Crystal  Space group  Case  Method  Remark  Result
gaseous Mo(C4H6)(CO)⁺  -  doublet, cation of: (butadiene)(carbonyl)molybdenum  B2GP-PLYP-D3(BJ)//ωB97X-D3(BJ)  a ground state's spin is unsure  electronic energy difference E(quartet) − E(doublet) 0.25 eV
bare Pt(111)  -  C atom (in C3H9Si; bonded to 3 H and Si; one of 3 alike) of reacted SiMe3Cl (split into C3H9Si (on Pt) and Cl (on Pt)), coverage 0.94 per nm²  r2SCAN ΔSCF on r2SCAN+rVV10 geometries  not checked against measurements; other products may be lower  C 1s core-electron binding energy shift (ΔCEBE) from C attached to 3 H and one Si in an isolated Si(CH3)3Cl molecule after adding the work function of the surface without adsorbate -1.46 eV; initial-state part of the C 1s shift (relative to C bonded to 3 H and Si in gaseous SiMe3Cl, after adding the adsorbate-free surface's work function) 0.58 eV; final-state (screening) part of the C 1s shift (relative to C bonded to 3 H and Si in gaseous SiMe3Cl, after adding the adsorbate-free surface's work function) -2.04 eV
alpha-quartz silicon(IV) oxide  -  vacancy on the O sublattice, charge +1, spin 1/2, about C1 symmetry, nucleus: Si with 4 O at 1.58 to 1.82 Å, part of the defect, 4.45 Å from the atom with the most spin  PBEsol on HSE06 geometries  this charge is never the stable one  spin-up minus spin-down electron count in the atom's Voronoi cell 0.002 electrons
pristine molybdenum (110) substrate  -  intact adsorbed NEt3, adsorption density 0.89 nm⁻²  r2SCAN on r2SCAN+rVV10 geometries  -  work function with the adsorbate present 3.27 eV
isolated Ti⁰–Ba⁰ atom pair  -  ΔE = E_pair − ΣE_atom, lowest electronic state identified  scalar-relativistic ωB97M-V  not checked against measurements  interaction energy at a separation of 2.2 Å 1.457 eV; interaction energy at a separation of 2.4 Å 0.598 eV; interaction energy at a separation of 2.6 Å 0.240 eV
clean (0001) surface of ruthenium  -  trimethylaluminium adsorbed on a full inhibitor layer of bis(dimethylamino)dimethylsilane (bound by SiMe2(NMe2)2 → SiC6H17N2* + ½ H2; 1.9 per nm²), less one molecule per cell,, 1.57 nm² supercell, gas pressure 10 Pa  transition-state theory on rev-vdW-DF2//r2SCAN+rVV10  not checked against measurements; with estimated vibrations  log10 θeq of the intact molecule at 250 °C, neglecting reactions 0.0
thermal ALD of CoSi on Co/Si-terminated CoSi(100) using Co(CO)3(NO) and then Si3H8  -  doses: 10 Pa for 2 s then 100 Pa for 10 s, with 5 s purges  a mean-field microkinetic model on RPBE//rev-vdW-DF2 (worse than guessing on published processes)  this model missed its lab check; growth from the precursor alone may be false; the model has no sink for the precursor's carbon, so any that stays limits growth; saturation is unsure, as dense layers rebuild the surface; no growth of CoSi, with solid Si3N4 favoured; that may be false, as this functional puts deposition too far uphill; not yet steady  net Co gain per ALD cycle at a substrate temperature of 100 °C 0.034 atoms/nm²; net Si gain per ALD cycle at a substrate temperature of 100 °C 0.068 atoms/nm²
interstitially incorporated Ru in amorphous Zr41Si11N48  -  initially placed in the largest voids and relaxed, averaged over sites  r2SCAN  a learned potential made the glass  atoms-in-molecules (AIM) charge on Ru at the saddle of the easiest diffusion jump -1.02 e; atoms-in-molecules (AIM) volume of Ru at the saddle of the easiest diffusion jump 22.7 Å³; Ru magnetic moment at the saddle point of the easiest hop 0.0 μ_B; first-neighbor distance of Ru at the saddle of the hop with the lowest activation energy 2.23 Å
TaSi2 (tantalum disilicide)  P6_422, no. 181  (10-12) slab, outer planes as cut: Ta/Ta/Si/Si at depths of 0.0/0.4/0.5/0.8 Å  RPBE//rev-vdW-DF2  not checked against measurements; the surface reconstructs far from this termination  γ_surf (at mid-range chemical potentials) 2.5 J/m²
As• defect bonded to one each of Al, Ga and In near the Al2O3/In0.5Ga0.5As(001) (As-terminated) interface  -  1.1 Å into the In0.5Ga0.5As from interface 1, the upper As-terminated (001) face of In0.5Ga0.5As against Al2O3, total charge +1, reaction: As-H + H on an anion → bare As + H2  HISS  one path at one site in one model; the bonds that change differ from those named; not checked against measurements  Ea (forward) 1.24 eV; backward barrier 0.94 eV; energy of reaction (final minus initial state) 0.30 eV
gas-phase reaction Ta(tBu)Cl4 → TaCl4 + tBu  -  -  a collision-limit estimate on CCSD(T)//PBE0-D3(BJ)  not checked against measurements  log10 k∞ (s⁻¹), upper bound, 200 °C -0.8; log10 k∞ (s⁻¹), upper bound, 300 °C 2.7; log10 k∞ (s⁻¹), upper bound, 400 °C 5.2
the reaction SiH4* + Br* → SiH3* + HBr* on Si-terminated tetragonal WSi2(112)  -  -  harmonic transition-state theory on r2SCAN+rVV10//rev-vdW-DF2  the same calculation in rev-vdW-DF2 missed its lab check on barriers  log10 of the forward rate coefficient in s⁻¹ per surface site at 200 °C, for unit coverages of the reactants -2.5; log10 of the forward rate coefficient in s⁻¹ per surface site at 300 °C, for unit coverages of the reactants -0.1; log10 of the forward rate coefficient in s⁻¹ per surface site at 400 °C, for unit coverages of the reactants 1.6; log₁₀(k_−1/s⁻¹), reverse step, per site with θ = 1 for each reacting adsorbate, T = 300 °C 6.7
a-SiCN:H (39 at.% H, Si36N22C28H54)  -  reaction Si-N + CH3OH → Si-OCH3 + H-N of one molecule with one Si-N bond, attack on Si with 2 N and 2 C neighbours at one 1.77 Å bond selected for a low-lying transition state, the departing N having 1 H and 2 Si neighbours at 116° and 118° to the bond  PBE0-D3(BJ) on r2SCAN+rVV10 geometries  the glass is a bond-switching model  calculated supercell bandgap at the Γ point prior to insertion of the molecule 5.49 eV; calculated Γ–Γ gap of the periodic cell at the reactant-complex geometry 5.62 eV
gas-phase dissociation Ga(NEtMe)3 → Ga(NEtMe)2 + NEtMe  -  -  r2SCAN-D4//ωB97X-D3(BJ)  not checked against measurements  energy required to break the bond at T = 0 K 2.80 eV
a free-standing (100) film of 8 cation layers cut from rock salt (Fm-3m) MgO  -  2×2 cell, with 1 NH3 taken up on each face per 35 Å² cell  PBEsol on r2SCAN+rVV10 geometries  not checked against measurements  γ_surf (mean of both faces, relative to the crystal and free NH3 at 0 K) 0.8 J/m²; energy relative to the bulk rock salt (Fm-3m) phase and free NH3 at 0 K 106.5 meV per cation; average adsorption energy E_ads per NH3 molecule, referenced to the clean slab (negative if favourable) -0.485 eV
adlayer of Me-amd on Sc/Si-terminated ScSi(010) (axes c < a < b)  -  1.6 nm² cell, Me-amd: N,N'-dimethylacetamidinate  rev-vdW-DF2  not checked against measurements  average formation energy ΔE_form per adsorbed species at 0.6 adsorbates/nm², with gaseous CH4, NH3 and H2 as references 2.00 eV; average formation energy ΔE_form per adsorbed species at 1.3 adsorbates/nm², with gaseous CH4, NH3 and H2 as references 1.96 eV; average formation energy ΔE_form per adsorbed species at 1.9 adsorbates/nm², with gaseous CH4, NH3 and H2 as references 1.92 eV; average formation energy ΔE_form per adsorbed species at 2.5 adsorbates/nm², with gaseous CH4, NH3 and H2 as references 1.94 eV; average formation energy ΔE_form per adsorbed species at 3.1 adsorbates/nm², with gaseous CH4, NH3 and H2 as references 1.95 eV; average formation energy ΔE_form per adsorbed species at 3.8 adsorbates/nm², with gaseous CH4, NH3 and H2 as references 2.27 eV
amorphous Ga-Zn oxide (Ga:Zn = 5:1)  -  Ga atom (bonded to 4 O at 1.81 to 1.89 Å), defect-free, quenched sample 1  r2SCAN  such values missed their lab check; a learned potential made the glass  C_Q(⁷¹Ga) 22.8 MHz; EFG tensor asymmetry 0.65
the reaction CH3CH(C)NCHCNCCH2* → CH3CH(C)NCHCNCCH* + H* on Ni(111)  -  -  harmonic transition-state theory on r2SCAN+rVV10//rev-vdW-DF2  the same calculation in rev-vdW-DF2 missed its lab check on barriers; close to its periodic image, so may depend on the cell's size  lg(k_fwd/s⁻¹) at 200 °C 7.6; lg(k_fwd/s⁻¹) at 300 °C 8.6; lg(k_fwd/s⁻¹) at 400 °C 9.3; log₁₀(k_−1/s⁻¹), reverse step, per site with θ = 1 for each reacting adsorbate, T = 300 °C 6.8
substitutional S on the Rh site 0.8 Å below the Si-terminated (011) surface of MnP-type RhSi  -  indexed with b < a < c, S off-site after relaxation  BEEF-vdW on rescaled rev-vdW-DF2 geometries  the same calculation in rev-vdW-DF2 missed its lab check on pure metals  S_Rh defect formation energy with chemical potentials from gas-phase H2S minus H2 for S and the elemental solid for Rh 1.48 eV; segregation energy E_seg with respect to the same type of site at a depth of 3.3 Å (negative if this site is favoured) -1.42 eV
silicon-rich hydrogenated amorphous silicon nitride (SiN:H) with 13% H (modelled as Si52N56H16)  -  reaction Si-N + NH3 → Si-NH2 + H-N of one molecule with one Si-N bond, at one 1.75 Å bond picked for a low transition state, with the attacked Si bonded to 3 N and 1 Si, and the leaving N to 1 H and 2 Si at angles of 109° and 123° to the bond  rev-vdW-DF2 on r2SCAN+rVV10 geometries  not checked against measurements; the glass is a bond-switching model  insertion energy of the intact molecule from the gas phase to a site beside the bond in the empty glass -0.87 eV
gas-phase formation of the bare Se⁺ ion via e⁻ + Se(SH) → Se⁺ + SH + 2e⁻  -  -  ωB97M-V//ωB97X-D3(BJ)  not checked against measurements  thermodynamic threshold energy at 0 K 12.39 eV
AlAs (aluminium arsenide)  -  Al-site Co, charge state -1, 3 unpaired electrons, free-carrier scattering neglected, defect concentration 1 × 10²⁰ cm⁻³  PBEsol (partly with r2SCAN force constants) + T-matrix and Boltzmann transport  the same calculation in r2SCAN missed its lab check on dopants that give free carriers; the defect's scattering is probably a little low; leaves out scattering by the defect's spin or reorientation  lattice thermal conductivity (T = 300 K, boundary mean free path Λb = 20 nm) 7.21 W/(m·K); lattice thermal conductivity (T = 300 K, boundary mean free path Λb = 100 nm) 16.8 W/(m·K); lattice thermal conductivity (T = 300 K, boundary mean free path Λb = 1000 nm) 34.2 W/(m·K)
H-decorated O vacancy near the interface of amorphous SiO2 on amorphous InGaZnO4  -  distance from interface 1 into the amorphous InGaZnO4: 0.8 Å  HISS  one site in one model; a lower structure may be missing; the passivant doesn't stay bonded at the defect; includes a wider rearrangement of the stack; not checked against measurements  E_bind of H (isolated-atom reference, positive = stable against loss of the atom), EF at the amorphous InGaZnO4 VBM 6.33 eV; detachment energy of hydrogen as a free atom when the Fermi level lies at midgap of amorphous InGaZnO4 4.56 eV
graphite (0001)  -  one impact of a neutral 42 eV Ar atom, θ = 0° from the surface normal, impact parameters b1 = 0.70 Å and b2 = 0.72 Å (both top-layer C), T_slab = 0 K, depth = 0 at the topmost host atom, negative above  r2SCAN molecular dynamics  one trajectory, not a mean  Ek(slab) after 171.7 fs 15.67 eV; Ek(slab) after 254.2 fs 13.14 eV